Computed values

We ran r2SCAN+rVV10 on NbNiPt2 [Pmmn] and found that its density of states within about 0.2 eV of the Fermi level is 0.502 states/eV per atom.
When trigonal SrSc2HfO6 (strontium scandium hafnium oxide) [P-3m1, #164] is calculated with LDA, the mean electron effective mass is 1.03 electron masses.
When rhombohedral RuCuAl2 intermetallic [R3m, #160] is calculated with HSE06, the formation energy is -0.4 eV per atom.
When trigonal Sc2AlN3 (scandium aluminum nitride) [P-3m1, #164] is calculated with r2SCAN, the volume is 10 Å³ per atom.